At the r²SCAN+rVV10 with HSE06 band edges level, BaMg2Bi2(0001)/Ba2ZrO4(001) shows a valence band lineup (BaMg2Bi2 measured from Ba2ZrO4) of 4.07 eV and a conduction band lineup (BaMg2Bi2 measured from Ba2ZrO4) of 0.0254 eV.
According to r²SCAN+rVV10 with HSE06 band edges, Fm-3m SrO(100) on Immm CsS(010), fit 2 has a valence band lineup (SrO measured from CsS) of -1.06 eV and a conduction band lineup (SrO measured from CsS) of 1.01 eV.
At the r²SCAN+rVV10 with HSE06 band edges level, R-3c Al2O3(01-12) on C2/c ZnSiO3(100), fit 2 shows a valence band lineup (Al2O3 measured from ZnSiO3) of -0.120 eV and a conduction band lineup (Al2O3 measured from ZnSiO3) of 2.53 eV.
According to r²SCAN+rVV10 with HSE06 band edges, Pbca HfO2(001) on P63mc CdS(11-20) has a valence band lineup (HfO2 measured from CdS) of -1.67 eV and a conduction band lineup (HfO2 measured from CdS) of 2.15 eV.
According to r²SCAN+rVV10 with HSE06 band edges, Cu2SnS3(010)/Cu2GeS3(010) has a valence band lineup (Cu2SnS3 measured from Cu2GeS3) of 0.0687 eV and a conduction band lineup (Cu2SnS3 measured from Cu2GeS3) of -0.559 eV.
According to r²SCAN+rVV10 with HSE06 band edges, Fm-3m CdO(100) on R-3c TeO3(10-11) has a valence band lineup (CdO measured from TeO3) of 1.93 eV and a conduction band lineup (CdO measured from TeO3) of -0.342 eV.
According to r²SCAN+rVV10 with HSE06 band edges, GaAs(110)/Ba3MgNb2O9(11-20) has a valence band lineup (GaAs measured from Ba3MgNb2O9) of 3.51 eV and a conduction band lineup (GaAs measured from Ba3MgNb2O9) of 0.553 eV.
At the r²SCAN+rVV10 with HSE06 band edges level, AlN(0001)B/4H SiC(0001)A, fit 3 shows a valence band lineup (AlN measured from SiC) of -2.46 eV and a conduction band lineup (AlN measured from SiC) of 0.0410 eV.
At the r²SCAN+rVV10 with HSE06 band edges level, ZnO(10-10)/triclinic HfZrO4(101) [baddeleyite (-101)] shows a valence band lineup (ZnO measured from HfZrO4) of 0.266 eV and a conduction band lineup (ZnO measured from HfZrO4) of -2.58 eV.
At the r²SCAN+rVV10 with HSE06 band edges level, Mg2Si(110)/NaI(110), fit 2 shows a valence band lineup (Mg2Si measured from NaI) of 2.83 eV and a conduction band lineup (Mg2Si measured from NaI) of -1.10 eV.
According to r²SCAN+rVV10 with HSE06 band edges, WO3(001)/CaSb2O6(10-12) has a valence band lineup (WO3 measured from CaSb2O6) of -0.404 eV and a conduction band lineup (WO3 measured from CaSb2O6) of -3.54 eV.
At the r²SCAN+rVV10 with HSE06 band edges level, Pnma GeSe(100) on P42/mnm TiO2(100) shows a valence band lineup (GeSe measured from TiO2) of 2.99 eV and a conduction band lineup (GeSe measured from TiO2) of 0.947 eV.
According to r²SCAN+rVV10 with HSE06 band edges, SiO2(001) (P4_12_12)/t-ZrO2(100), fit 3 has a valence band lineup (SiO2 measured from ZrO2) of -0.891 eV and a conduction band lineup (SiO2 measured from ZrO2) of 0.972 eV.
At the r²SCAN+rVV10 with HSE06 band edges level, Fd-3m CoCr2O4(100) on P63mc InN(11-20) shows a valence band lineup (CoCr2O4 measured from InN) of -0.0804 eV and a conduction band lineup (CoCr2O4 measured from InN) of 3.09 eV.
At the r²SCAN+rVV10 with HSE06 band edges level, Ia-3 Tm2O3(110) on R-3m RbLaO2(10-11) (remark: 4f levels left out) shows a valence band lineup (Tm2O3 measured from RbLaO2) of -0.612 eV and a conduction band lineup (Tm2O3 measured from RbLaO2) of 0.287 eV.
According to r²SCAN+rVV10 with HSE06 band edges, hexagonal GaN(11-20)/Bi2MoO6(100) has a valence band lineup (GaN measured from Bi2MoO6) of 0.583 eV and a conduction band lineup (GaN measured from Bi2MoO6) of 0.738 eV.
According to r²SCAN+rVV10 with HSE06 band edges, MgI2(0001)/Ag2BaSnS4(010), fit 2 has a valence band lineup (MgI2 measured from Ag2BaSnS4) of -1.28 eV and a conduction band lineup (MgI2 measured from Ag2BaSnS4) of 1.53 eV.
According to r²SCAN+rVV10 with HSE06 band edges, LaYO3(001)/tetragonal GeO2(110), fit 2 has a valence band lineup (LaYO3 measured from GeO2) of -0.135 eV and a conduction band lineup (LaYO3 measured from GeO2) of 2.47 eV.
At the r²SCAN+rVV10 with HSE06 band edges level, BaF2(111)/CaMoO4(001) shows a valence band lineup (BaF2 measured from CaMoO4) of -1.70 eV and a conduction band lineup (BaF2 measured from CaMoO4) of 2.32 eV.
At the r²SCAN+rVV10 with HSE06 band edges level, HgF2(110)/Ca3WO6(001), fit 2 shows a valence band lineup (HgF2 measured from Ca3WO6) of -0.752 eV and a conduction band lineup (HgF2 measured from Ca3WO6) of -2.89 eV.
At the r²SCAN+rVV10 with HSE06 band edges level, P42/mnm ZnF2(100) on I41/amd NbBO4(110) shows a valence band lineup (ZnF2 measured from NbBO4) of -1.57 eV and a conduction band lineup (ZnF2 measured from NbBO4) of 0.283 eV.
At the r²SCAN+rVV10 with HSE06 band edges level, P-3m1 SnS2(0001) on P42/nmc HfO2(101) shows a valence band lineup (SnS2 measured from HfO2) of 0.394 eV and a conduction band lineup (SnS2 measured from HfO2) of -3.63 eV.
According to r²SCAN+rVV10 with HSE06 band edges, P-3m1 MgO2H2(0001) on Fm-3m HfO2(111) has a valence band lineup (MgO2H2 measured from HfO2) of 1.76 eV and a conduction band lineup (MgO2H2 measured from HfO2) of 2.87 eV.
According to r²SCAN+rVV10 with HSE06 band edges, hexagonal GaN(10-10)/InS(101) has a valence band lineup (GaN measured from InS) of -1.14 eV and a conduction band lineup (GaN measured from InS) of 0.175 eV.
According to r²SCAN+rVV10 with HSE06 band edges, GaS(0001)/La2O2S(0001) has a valence band lineup (GaS measured from La2O2S) of -0.463 eV and a conduction band lineup (GaS measured from La2O2S) of -2.27 eV.
According to r²SCAN+rVV10 with HSE06 band edges, P21/c HfO2(10-1) on Fm-3m Rb2PtCl6(110) has a valence band lineup (HfO2 measured from Rb2PtCl6) of 1.34 eV and a conduction band lineup (HfO2 measured from Rb2PtCl6) of 3.99 eV.
According to r²SCAN+rVV10 with HSE06 band edges, YCuS2(100)/InGaP2(001) [zincblende (100)] has a valence band lineup (YCuS2 measured from InGaP2) of -0.907 eV and a conduction band lineup (YCuS2 measured from InGaP2) of -0.0362 eV.
According to r²SCAN+rVV10 with HSE06 band edges, BaTe(100)/BaS3(100), fit 2 has a valence band lineup (BaTe measured from BaS3) of 0.862 eV and a conduction band lineup (BaTe measured from BaS3) of 0.454 eV.
At the r²SCAN+rVV10 with HSE06 band edges level, KNbO3(010)/rhombohedral BaTiO3(11-20) shows a valence band lineup (KNbO3 measured from BaTiO3) of -0.151 eV and a conduction band lineup (KNbO3 measured from BaTiO3) of -0.527 eV.
At the r²SCAN+rVV10 with HSE06 band edges level, Fd-3m ZnRh2O4(110) on F-43m CdSe(110) shows a valence band lineup (ZnRh2O4 measured from CdSe) of 0.0476 eV and a conduction band lineup (ZnRh2O4 measured from CdSe) of 1.59 eV.
In experiments on the interface of GaN with ZnGeN2, the valence band offset is 1.55 eV (ZnGeN2's edge is the higher, film, average of Zn 3d and Ge 3d results, XPS). At the r²SCAN+rVV10 with HSE06 band edges level, ZnGeN2(010)/hexagonal GaN(11-20), fit 2 shows a valence band lineup (ZnGeN2 measured from GaN) of -0.151 eV and a conduction band lineup (ZnGeN2 measured from GaN) of -0.0859 eV.
At the r²SCAN+rVV10 with HSE06 band edges level, hexagonal GaN(0001)B/rhombohedral MoS2(0001), fit 2 shows a valence band lineup (GaN measured from MoS2) of 0.312 eV and a conduction band lineup (GaN measured from MoS2) of 2.10 eV.